Calculated properties

With r²SCAN+rVV10, we obtain for Sr2BiBr (space group I41/amd) a calculated Eg of 1.1 eV.
Calculations on double perovskite Ba2LiO6Os with HSE06 yield a calculated Eg of 1.1 eV.
With r²SCAN, we obtain for V6CN (space group P312) a calculated Eg of 0.0 eV.
With HSEsol, we obtain for HgSc2HfS6 (mercury scandium hafnium sulfide) (space group C2/m) a calculated Eg of 2.2 eV.